When chalcopyrite ZnSnP2 is calculated with DFT (LDA), the theoretical largest Eg near the Fermi energy is 0.697 eV and the theoretical electronic gap between occupied and empty levels is 0.697 eV. Experimentally, ZnSnP2 (I-42d) has a band gap of 1.45 eV (chalcopyrite, 300 K, direct, undoped). We ran r2SCAN+D3(BJ) on substitutional calcium on the tin site in 2H-SnS2 (1 in every 9 substituted) and found that its lattice parameter a is 3.724 Å, its c-axis lattice parameter is 5.642 Å, its doped-site bond distance d_avg, averaged over the 6 nearest neighbours is 2.737 Å and its volume change per atom is -1.830 %. We ran hybrid DFT (HSE06) on a neutral vacant palladium site (next to 6 Pd and 6 Pt) in Pt4Pd3 (Immm) (supercell of 35 atoms) and found that its DOS within ~0.4 eV of EF is 1.179 states/eV per atom. We ran vdW-DF2 on substitutional bromine on the sulfur site (site 4 of 4) in Ta2WMoS8 (Imm2) (1 in every 16 substituted) and found that its substitutional energy is 1.0 eV. We ran DFT-PBEsol on the (001) surface plane of AuBiTe (P2_13) (film 10.3 angstroms in thickness) and found that its DOS within ~0.2 eV of EF is 0.375 states/eV per atom. When ZnTe (C222) is calculated with HSE12, the median energy of optical excitations is 4.569 eV. We ran SevenNet-0 (machine-learned potential) on a neutral selenium self-interstitial in K2Y4Cu4Se9 (C2/m) (38-atom supercell, elemental reference states) and found that its ΔEf is 0.4 eV. We ran DFT-PBEsol on substitutional lanthanum on the strontium site (15-fold site) in Sr3Ir2Ga4 (C2/m) (1 in every 12 substituted) and found that its substitutional energy is -0.7 eV.